DFT results

Calculations on K2Cu2SnTe4 (space group Ibam) with HSE06 yield a calculated Eg (direct) of 1.08 eV and a calculated Eg^SOC of 0.85 eV.